At the rev-vdW-DF2 level, the elementary step SiBrI3* → SiI3* + Br* on Si-terminated MoSi2(10-11) (hexagonal phase) (remark: not checked against measurements; the surface itself rearranges; an adsorbate has partly split) shows a ΔE_rxn (species adsorbed separately) of -1.60 eV.
At the r²SCAN level, an ordered substitutional alloy with Al occupying 1/16 of the Ge sites in Ge [Fd-3m, No. 227] (F-43m Ge15Al cell, zero net charge, (111)[11-2] shear deformation with all other strains free to relax) shows a d(Ge–Ge) (most elongated Ge–Ge bond, shear strain γ = 0%) of 2.454 Å, a d(Ge–Ge) (most elongated Ge–Ge bond, shear strain γ = 1.4%) of 2.457 Å, a d(Ge–Ge) (most elongated Ge–Ge bond, shear strain γ = 3.5%) of 2.461 Å, a d(Ge–Ge) (most elongated Ge–Ge bond, shear strain γ = 7%) of 2.470 Å, a d(Ge–Ge) (most elongated Ge–Ge bond, shear strain γ = 10.5%) of 2.481 Å and a d(Ge–Ge) (most elongated Ge–Ge bond, shear strain γ = 14%) of 2.492 Å.
According to r2SCAN-D4//rev-vdW-DF2, solid Fe(C7H8BO2)(C5H5) (C7H8BO2 has SMILES c1cc[c-](B2OCCO2)c1) (molecular crystal, space group P212121, 4 formula units per primitive cell) (remark: the same calculation in rev-vdW-DF2 missed its lab check on differences between like compounds) has a static sublimation energy without vibrational contributions of 103.8 kJ/mol, a molar sublimation enthalpy Δ_subH_m(298 K) of 97.7 kJ/mol and a change in D4 dispersion energy on sublimation (static, gas minus crystal) of 61.3 kJ/mol.
According to G0W0@ωB97X-D3(BJ)//ωB97X-D3(BJ), gaseous Ni(CO) (name: carbonylnickel) (remark: not checked against measurements) has an ionization energy of occupied level 1, counted from the highest, degenerate levels grouped of 7.4 eV, an ionization energy of occupied level 2, counted from the highest, degenerate levels grouped of 7.5 eV, an ionization energy of occupied level 3, counted from the highest, degenerate levels grouped of 8.1 eV, an ionization energy of occupied level 4, counted from the highest, degenerate levels grouped of 15.0 eV, an ionization energy of occupied level 5, counted from the highest, degenerate levels grouped of 15.3 eV and an ionization energy of occupied level 6, counted from the highest, degenerate levels grouped of 18.5 eV.